Q: What does r2SCAN on r2SCAN+rVV10 geometries give for wurtzite AlN with a pair of Sc atoms on Al sites at the 180° domain wall on (101̄0) (IDB* zigzag boundary, defect charge q = 0, at (0.333, 0.667, 0) and (-0.667, -0.333, 0) in units of the non-polar parent's lattice vectors, sheet density of one defect per 185 Å², wall translated with a flat profile) (remark: not checked against measurements)?
A: The highest overall climb for the wall to pass the defect (easier direction) is 6.085 eV, the highest overall climb for the wall to pass the defect (harder direction) is 6.085 eV and the barrier for the same area of wall without the defect is 6.017 eV.

Q: What does LDA on r2SCAN+rVV10 geometries give for an interstitial O at the 180° domain wall on (010) in polar orthorhombic (Pca21) Hf0.5Zr0.5O2 (with the tetragonal pattern kept and the polar layers in register, cations ordered in planes that alternate along c, charge -2, defect at (0, 0, 0.5) of the non-polar parent's cell, one defect per 53 Å² of wall, wall moving with oxygen staying in its cation tetrahedron) (remark: not checked against measurements; the defect partly reverses its neighbours; the defect changes its form as the wall passes; a layer can be half reversed, so the wall's places are only nominal; the extra O can hold its layer partly reversed; the wall slides freely from some places; uncorrected for its images' field, which can attract the wall)?
A: The highest overall climb for the wall to pass the defect (easier direction) is 0.467 eV and the highest overall climb for the wall to pass the defect (harder direction) is 0.509 eV.

Q: What does r2SCAN+rVV10 give for La substituting for Hf at a (011)-oriented head-to-tail 90° domain wall in ferroelectric orthorhombic Hf₀.₅Zr₀.₅O₂ (Pca21) (a twin that exchanges b and c, by the operation (a,c,b), cations ordered in planes that alternate along a, charge -1, defect at (0, 0, 0) of the non-polar parent's cell, one defect per 75 Å² of wall, wall moving with oxygen staying in its cation tetrahedron) (remark: not checked against measurements; the periodic cell distorts the wall's potential step; the wall slides freely from some places; uncorrected for its images' field, which can attract the wall)?
A: The highest overall climb for the wall to pass the defect (easier direction) is 0.299 eV and the highest overall climb for the wall to pass the defect (harder direction) is 0.479 eV.

Task: estimate the HSE06 on r2SCAN+rVV10 geometries result for Al_Hf–V_O complex at the 180° (010) domain wall in orthorhombic Pca2_1 HfO₂ (no sign change of the tetragonal X_2⁻ mode, polar layers in register, net charge +1, defect at fractional positions (0, 0, 0) and (-0.25, -0.25, 0.25) of the nonpolar parent, O site with CN = 3, wall area 53 Å² per defect, wall migration by the shift-inside path (O stays in its cation tetrahedron)) (remark: not checked against measurements; the wall slides freely from some places; uncorrected for its images' field, which can attract the wall).
Answer: highest overall climb for the wall to pass the defect (easier direction) 1.313 eV and highest overall climb for the wall to pass the defect (harder direction) 1.497 eV

Q: What does r2SCAN on r2SCAN+rVV10 geometries give for wurtzite GaN with a pair of Sc atoms on Ga sites at the 180° domain wall on (101̄0) (IDB* zigzag boundary, defect charge q = 0, at (0.333, 0.667, 0) and (-0.333, 0.333, -0.5) in units of the non-polar parent's lattice vectors, sheet density of one defect per 99 Å², wall translated with a flat profile) (remark: not checked against measurements)?
A: The highest overall climb for the wall to pass the defect (easier direction) is 3.640 eV, the highest overall climb for the wall to pass the defect (harder direction) is 3.666 eV and the barrier for the same area of wall without the defect is 3.418 eV.

Task: estimate the HSE06 on r2SCAN+rVV10 geometries result for a vacancy of O at the 180° domain wall on (010) in polar orthorhombic (Pca21) HfO2 (with the tetragonal pattern kept and the polar layers in register, at -1% biaxial strain across the polar axis, charge +2, defect at (0.25, 0.75, 0.25) of the non-polar parent's cell, 3-fold O site, one defect per 53 Å² of wall, wall moving with oxygen staying in its cation tetrahedron) (remark: not checked against measurements; the wall slides freely from some places; uncorrected for its images' field, which can attract the wall).
Answer: highest overall climb for the wall to pass the defect (easier direction) 0.771 eV and highest overall climb for the wall to pass the defect (harder direction) 0.792 eV

Q: What does PBEsol on r2SCAN+rVV10 geometries give for 180° domain wall on (010) in ferroelectric orthorhombic Pca2_1 HfO₂ with Y substituted for Hf at the wall (tetragonal mode preserved across the wall, polar layers in registry, charge state -1, defect at (0, 0, 0) in the nonpolar parent cell, one defect per 53 Å² of wall, wall motion with O remaining inside its cation tetrahedron) (remark: not checked against measurements; a well on the path isn't counted; uncorrected for its images' field, which can attract the wall)?
A: The highest overall climb for the wall to pass the defect (easier direction) is 0.401 eV and the highest overall climb for the wall to pass the defect (harder direction) is 0.426 eV.